crystal & symmetry & system & theory & remark & magnetic moment [μB per atom] & experiment \\
\hline
TiVO$_{4}$ (010) surface & Cmmm & 13.0 Å thick layer & LDA & - & 0.17 & - \\
α-Fe & - & - & SCAN & - & 2.32 & saturation moment per atom = 2.22 μB (from saturation magnetisation) \\
Mo$_{6}$CoAl & Pm$\bar{3}$ & - & PBE & - & 0.08 & - \\
EuPtAl$_{3}$ & Fmm2 & - & PBEsol+U & - & 1.42 & - \\
Heusler Ni$_{2}$MnSn (110) surface & Fm$\bar{3}$m & 6.3 Å thick layer & r2SCAN & - & 1.19 & - \\
Ti$_{3}$CrN$_{4}$ & C2/m & - & r2SCAN & - & 0.17 & - \\
TiAl$_{2}$GaO$_{6}$ & R3 & - & r2SCAN & - & 0.10 & - \\
RbFeS$_{2}$ (001) surface & C2/c & 4.8 Å thick layer & HSE06 & - & 0.75 & - \\
VCo$_{3}$ (100) surface & I4/mmm & 6.9 Å thick layer & PBEsol & doubtful & 0.56 & - \\
Fe$_{4}$Ni & Fmmm & - & PBEsol & - & 1.91 & Fe0.8Ni0.2 (alloy): saturation moment per atom = 2.22 μB \\
FeBiSbTe$_{4}$ & R3m & - & rev-vdW-DF2 & - & 0.54 & - \\
VCr$_{2}$O$_{6}$ (001) surface & P4$_{2}$/mnm & 17.1 Å thick layer & rSCAN & - & 0.56 & - \\